| formula | symmetry | system | theory | remark | result |
|---|---|---|---|---|---|
| Zn3In2S6 | P3m1, No. 156 | copper dopant on a zinc site (site 3 of 3), 1 out of 9 | r2SCAN+D3(BJ) | - | cell parameter a 3.826 Å; c lattice constant 18.36 Å; average bond length at the dopant site (4 nearest neighbors) 2.295 Å; ΔV_atom/V_atom -0.373 % |
| BaCdPF(100) surface | P4/nmm, No. 129 | 10.9 Å thin film | PBEsol | doubtful: it includes the strain energy of another functional's geometry | surface energy σ 0.70 J m⁻² |
| AuCdSn2(10-10) surface | P-3m1, No. 164 | 3.9 Å thin film | PBEsol | - | average nearest-neighbor distance 2.777 Å; film thickness (nucleus to nucleus) 2.249 Å; closest atom–atom distance 2.769 Å |
| NaLiZrMoO6 | R3, No. 146 | - | PBEsol | - | E_f -2.46 eV/atom |
| Ti6CN5(010) surface | C2/m, No. 12 | 13.6 Å thin film | PET-OMat-S (machine-learned potential) | - | surface energy σ 2.55 J m⁻² |
| ordered TaW0.5Mo0.5S4 | P1, No. 1 | - | r2SCAN+D3(BJ) | doubtful | electronic density of states near the Fermi level (within about 0.4 eV) 0.373 states/eV per atom |
| Si2COS | Cc, No. 9 | neutral carbon vacancy, 30-atom supercell, elemental reference states | PBEsol | - | defect formation enthalpy ΔH_f 1.61 eV |
| ordered Sn0.2Si0.8C | P3m1, No. 156 | neutral interstitial fluorine, simulation box of 30 atoms | WC | doubtful | net μ_spin per cell 0.001 μB; largest on-site spin moment 0.000 μB |
| Zr2VCoH6 | Amm2, No. 38 | - | PBE | - | volume 8.4 Å^3/atom |
| ordered Hf0.5Zr0.5TaSi2 | Pmm2, No. 25 | niobium dopant on a tantalum site (site 1 of 2), 12.5% niobium, +2% biaxial epitaxial strain on (001), i.e. {10-10} referred to the hexagonal parent cell | PBEsol | - | electronic density of states near the Fermi level (within about 0.4 eV) 0.462 states/eV per atom |
| Ni2Cu(100) surface | I4/mmm, No. 139 | 4.9 Å thin film | PBEsol | - | electronic density of states near the Fermi level (within about 0.2 eV) 1.569 states/eV per atom; near-E_F spin polarization -75.56 %; largest on-site spin moment 0.667 μB |
| NaLiTaNbO6 | R3 | - | SevenNet-l3i5 (machine-learned potential) | - | elastic-constant Debye temperature T_D 422.1 K |